{"formula": "rhombohedral SrAl₂SnO₆", "sg": "R32, No. 155", "xc": "MACE-MPA-0 (machine-learned potential)", "remark": "without LO-TO splitting", "highest optical phonon frequency at Γ [cm-1]": 753}
{"formula": "wurtzite MgTe", "sg": "P63mc", "xc": "DFT-PBEsol", "remark": "without LO-TO splitting", "highest optical phonon frequency at Γ [cm-1]": 261}
{"formula": "Al5Co2MnNi2", "sg": "P4/mmm", "xc": "MACE-MPA-0 (machine-learned potential)", "remark": "without LO-TO splitting", "highest optical phonon frequency at Γ [cm-1]": 347}
{"formula": "orthorhombic TaNb₂C₃", "sg": "Immm, No. 71", "case": "-1% biaxial strain parallel to (001)", "xc": "DFT (r2SCAN)", "remark": "without LO-TO splitting", "highest optical phonon frequency at Γ [cm-1]": 634}